First-principles data

orthorhombic Cs4Ag3InTe4Cl2 [C222] by r²SCAN => formation energy -1.1 eV per atom
rhombohedral potassium hexafluoroarsenate(V) [R-3] by r²SCAN+rVV10 => density 3.59 g/cm³, energy above competing phases -254 meV/atom, cohesive energy 3.85 eV/atom